Computed values

Within HSE06 with spin–orbit coupling, electron transport in monoclinic ordered ZnTe₀.₅Se₀.₅ (Cm) is found to have a highest power factor over relaxation time (300 K) of 1.4 ×10¹⁰ W/(m K² s), a highest power factor over relaxation time (600 K) of 4.0 ×10¹⁰ W/(m K² s) and a highest power factor over relaxation time (900 K) of 11 ×10¹⁰ W/(m K² s).
Within r2SCAN, Ba3SrMg2Si4O14 (Cm) (remark: signs depend on the cell's orientation) is found to have a piezoelectric strain coefficient (d31) of 1.5 pC/N, a piezoelectric strain coefficient (d32) of -1.3 pC/N, a piezoelectric strain coefficient (d33) of 0.0 pC/N and a piezoelectric strain coefficient (d35) of 0.8 pC/N.